Computed values

Formula & Symmetry & Functional & Volume [Å³/atom] \\
\hline
Mg$_3$SnZn$_2$ & #123 & PBEsol & 19 \\